Computed values

[rev-vdW-DF2] In_4/ML-MoS₂ (ML = monolayer), unreacted on the surface (remark: the same calculation in r2SCAN+rVV10 missed its lab check; a larger cell may hold a lower, longer shape): energy of the heaped or upright form less the flat-lying form = 0.68 eV
[DFT (PBEsol)] Mo3 adsorbed on NH₂-terminated α-cristobalite SiO₂(101) with 4.9 groups per nm², unreacted on the surface (remark: the same calculation in r2SCAN+rVV10 missed its lab check; may include a change of the surface itself; rests on an intact structure that is metastable against reacting with the surface; the program warned about an electronic state; the surface is metastable, as it has a lower form): energy of the heaped or upright form less the flat-lying form = -0.46 eV
[HSE06+D3(BJ)//r2SCAN+rVV10] Cu_4 on unpassivated Si(100) p(2×2) (buckled-dimer reconstruction), unreacted on the surface (remark: the same calculation in r2SCAN+rVV10 missed its lab check; an atom lies within the surface): energy of the heaped or upright form less the flat-lying form = 0.66 eV
[r2SCAN+rVV10] Ir_4 on NH-terminated TiN(111), NH filling every site of the next N layer, unreacted on the surface (remark: this method missed its lab check; a lower flat form between the capping groups may have been missed; rests on an intact structure that is metastable against reacting with the surface; an idealized termination): energy of the heaped or upright form less the flat-lying form = -1.05 eV
[RPBE] cluster of 6 Sn atoms on Ru(0001) precovered with 0.25 ML of O at hcp sites in a (2×2) pattern, unreacted on the surface (remark: the same calculation in r2SCAN+rVV10 missed its lab check; a larger cell may hold a lower, longer shape): energy of the heaped or upright form less the flat-lying form = 0.73 eV